Ti6Rh7Al16 [Fm-3m], Pt substituting for Rh (site 1 of 2), 1 in 7
functional: DFT-HSE06
remark: doubtful: it includes the strain energy of another functional's geometry
substitution energy E_sub: -0.41 eV

Hf4FeGa [P4/mcc], Pb-on-Ga substitution, on 1 of 4 sublattice sites
functional: DFT-PBEsol
substitution energy E_sub: 1.08 eV